LDA gives the orthorhombic RhPtPd2Ga2 (110) surface (No. 26) (10.8 Å slab) an electron work function of 4.90 eV. PBEsol predicts that the hexagonal Pd2AuZn6 (10-10) surface (No. 189) (12.7 Å slab) has an electron work function of 4.68 eV. HSE06 predicts that the tetragonal Mg3Au2In (101) surface (No. 123) (9.4 Å slab) has an electron work function of 3.83 eV. PBEsol gives the (101) surface of PdNiSn4 (P4/mmm) (3.7 Å film) an electron work function of 4.25 eV. PBEsol gives the (10-10) surface of CaZnPb (P63mc) (12.2 Å film) an electron work function of 4.09 eV. HISS predicts that the tetragonal BaFeSi3 (100) surface (No. 107) (10.6 Å slab) (remark: doubtful) has an electron work function of 3.07 eV. r²SCAN+D3(BJ) predicts that a freestanding sheet of monoclinic PtNb2Se6 (No. 12) (1 layer thick) (remark: doubtful) has an electron work function of 5.24 eV. PBEsol predicts that the orthorhombic VPd2 (100) surface (No. 71) (12.1 Å slab) has an electron work function of 4.45 eV. PBEsol predicts that the (110) surface of Ta8Nb (I4/mmm) (7.0 Å film) has an electron work function of 4.89 eV. HSE06 predicts that the (110) surface of Zr4VCN4 (I4mm) (6.8 Å film) has an electron work function of 2.44 eV. PBEsol predicts that the tetragonal CoAu2Zn5 (100) surface (No. 139) (5.9 Å slab) has an electron work function of 4.65 eV. GAM predicts that a (101) slab of TaAu (~12 Å slab cut parallel to the {111} planes of the cubic parent structure) has an electron work function of 4.57 eV.